Computed values

With r²SCAN, we obtain for trigonal BaPtV2O8 (P-3, No. 147) (calculated at 600 K) a 50% quantile of the κL-weighted phonon frequency distribution of 50 cm-1 and a 90% quantile of the κL-weighted phonon frequency distribution of 483 cm-1. Calculations on Hf2AlN MAX phase with PBEsol + SOC yield a ħω_p of 4.1 eV, a vF,rms of 0.54 ×10⁶ m/s, a logarithmic moment ωln of the Eliashberg function of 23 meV, a ħω̄_2 of 32 meV, an electron-phonon coupling constant λ times mean square phonon energy of 320 meV² and a phonon energy at which the cumulative electron-phonon coupling λ(ω) reaches half its total of 21 meV. With r²SCAN + SOC, we obtain for electrons in In2SeS (R3m) (remark: The undoped crystal's own electrons and holes change the coefficient by 10 μV/K or more up to 10¹⁸ per cm³ at 300 K, up to 10¹⁹ at 600 K and up to 10²⁰ at 900 K, and the second set's often at heavier doping and lower temperature too. Those values hang on the gap, and on giving electrons and holes the same relaxation time. r2SCAN usually makes a gap too narrow. HSE06 gives these bands a gap of 0.49 eV) a Seebeck coefficient at 600 K and a carrier concentration of 1e+18 cm⁻³ of -79 uV/K, a Seebeck coefficient at 600 K and a carrier concentration of 1e+19 cm⁻³ of -269 uV/K, a Seebeck coefficient at 600 K and a carrier concentration of 1e+20 cm⁻³ of -208 uV/K and a Seebeck coefficient at 600 K and a carrier concentration of 1e+21 cm⁻³ of -92 uV/K. Calculations on BeCdGe2As4 (I-4) with HSE06 + SOC yield an intrinsic σ/τ along the a axis at 600 K of 0.00055 ×10¹⁸ per Ω m s, an intrinsic σ/τ along the a axis at 900 K of 0.022 ×10¹⁸ per Ω m s, an intrinsic σ/τ along c at 600 K of 0.00041 ×10¹⁸ per Ω m s and an intrinsic σ/τ along c at 900 K of 0.016 ×10¹⁸ per Ω m s. With r²SCAN, we obtain for fluorite protactinium dioxide a Tc assuming an effective Coulomb repulsion μ* of 0.10 of 0.90 K and a Tc assuming an effective Coulomb repulsion μ* of 0.16 of 0.00 K. Calculations on trigonal calcium hexafluoroplatinate (CaPtF6) (P-31c, No. 163) with r²SCAN yield a Fröhlich α (electrons) of 8.27, a hole Fröhlich coupling constant of 9.71 and an average longitudinal optical (LO) phonon energy of 51 meV. With r²SCAN, we obtain for tetragonal MgGaAlS4 (I-4, No. 82) a Fröhlich α (electrons) of 0.852, an Eb (electron polaron) of 40 meV, an e⁻ polaron eff. mass of 0.39 m_e and an average longitudinal optical (LO) phonon energy of 47 meV. Calculations on BaGdFe2O5 (Pmma) with r²SCAN+U yield a mean force-constant self-term for Ba of 91 N/m, a mean force-constant self-term for Gd of 167 N/m, a mean force-constant self-term for Fe of 243 N/m and a mean force-constant self-term for O of 153 N/m. Calculations on p-type conduction in orthorhombic gallium phosphate (GaPO4) (C222_1, No. 20) with HSE06 + SOC (remark: The holes are so heavy that they may hop rather than move in bands, which the calculation assumes) yield a Seebeck coefficient at 300 K and a carrier concentration of 1e+18 cm⁻³ of 775 uV/K, a Seebeck coefficient at 300 K and a carrier concentration of 1e+19 cm⁻³ of 577 uV/K, a Seebeck coefficient at 300 K and a carrier concentration of 1e+20 cm⁻³ of 380 uV/K and a Seebeck coefficient at 300 K and a carrier concentration of 1e+21 cm⁻³ of 193 uV/K. Calculations on orthorhombic Ca2MgPt2 (Immm, No. 71) with r²SCAN yield a phonon energy at which the cumulative resistivity at 77 K reaches 50% of its total of 9.9 meV. With r²SCAN+rVV10, we obtain for monoclinic IrSb3S6 (P2_1/m, No. 11) (calculated at 300 K) a 50% thermal conductivity accumulation frequency at 100 nm grain size of 59 cm-1 and a 90% thermal conductivity accumulation frequency at 100 nm grain size of 120 cm-1. Calculations on p-type conduction in YAG (YAG) (Ia-3d, No. 230) with HSE06 yield a Seebeck coefficient at 300 K and a carrier concentration of 1e+18 cm⁻³ of 680 uV/K, a Seebeck coefficient at 300 K and a carrier concentration of 1e+19 cm⁻³ of 482 uV/K, a Seebeck coefficient at 300 K and a carrier concentration of 1e+20 cm⁻³ of 287 uV/K and a Seebeck coefficient at 300 K and a carrier concentration of 1e+21 cm⁻³ of 110 uV/K.